Computed values

| compound | symmetry | case | functional | remark | result |
|---|---|---|---|---|---|
| diamond cubic Si | Fd-3m | interstitial Ni, neutral | HSE06 (partly with r2SCAN force constants) + T-matrix and Boltzmann transport | the same calculation in r2SCAN missed its lab check; rough, as an atom is too loosely held to be harmonic | lattice thermal conductivity at room temperature for a defect concentration of 1 × 10¹⁷ cm⁻³ 173 W m-1 K-1; κ_L at room temperature with 1 × 10¹⁸ defects/cm³ 169 W m-1 K-1; κ_L at room temperature with 1 × 10¹⁹ defects/cm³ 146 W m-1 K-1; lattice thermal conductivity at room temperature for a defect concentration of 1 × 10²⁰ cm⁻³ 81.2 W m-1 K-1; k_L (300 K, defect conc. 1e21 cm⁻³) 28.0 W m-1 K-1 |
| indium gallium oxide (amorphous, 1 In per 1 Ga) | - | In atom (bonded to 6 O at 2.11 to 2.25 Å), defect-free, quenched sample 1 | r2SCAN with semicore states | such values missed their lab check, which had only other elements; a learned potential made the glass | C_Q(¹¹⁵In) -147 MHz |